CsGe$_{2}$Br$_{5}$ in Cm by r²SCAN with spin-orbit coupling → α$_{R}$ (CBM, r2SCAN) 0.24 eV Å, uniaxial spin fraction at the CB edge (r2SCAN) 96 %, overall single-axis fraction of the CBM spin texture (r2SCAN) 92 %, valley splitting at the valence band maximum (r2SCAN) 0.000 meV
BaCaCdBiAs in Cmc2$_{1}$ by r²SCAN with spin-orbit coupling → α$_{R}$ (CBM, r2SCAN) 2.44 eV Å, uniaxial spin fraction at the CB edge (r2SCAN) 98 %, overall single-axis fraction of the CBM spin texture (r2SCAN) 96 %, valley splitting at the valence band maximum (r2SCAN) 0.000 meV
SrZnSiTe$_{4}$ in I222 by r²SCAN with spin-orbit coupling → α$_{R}$ (CBM, r2SCAN) 0.20 eV Å, uniaxial spin fraction at the CB edge (r2SCAN) 70 %, overall single-axis fraction of the CBM spin texture (r2SCAN) 70 %, valley splitting at the valence band maximum (r2SCAN) 0.000 meV
alpha-HC(NH$_{2}$)$_{2}$SnI$_{3}$ in Amm2 by r²SCAN with spin-orbit coupling → α$_{R}$ (CBM, r2SCAN) 1.06 eV Å, Rashba spin-orbit coupling strength at the top of the valence band in r2SCAN 1.41 eV Å, valley splitting at the valence band maximum (r2SCAN) 0.000 meV